DFT results

[r²SCAN+U shifted to the HSE06 gap] BaF₆MnZn in P312: direct absorption edge (α = 1 μm⁻¹) = 6.74 eV, calculated E_onset − Eg = 1.99 eV, direct absorption edge (α = 10 μm⁻¹) = 8.63 eV, α_direct at λ = 589 nm = 0.00 per μm, ideal solar cell efficiency for a 0.5 μm thick absorber with direct absorption only = 0.0 %
[HSE06] Sr2YMnS5 in Cmc21: calculated energy band gap = 0.82 eV
[r²SCAN+rVV10] Bi₂InSe₄ in R-3m: mean Bi Bader volume = 24.8 Å^3, mean In Bader volume = 20.1 Å^3, mean Se Bader volume = 31.0 Å^3
[r²SCAN+rVV10] BaCa₂Cs₃I₉ in P-3m1: avg. Bader charge (Cs) = 0.88 e, avg. Bader charge (Ba) = 1.48 e, avg. Bader charge (Ca) = 1.51 e, avg. Bader charge (I) = -0.79 e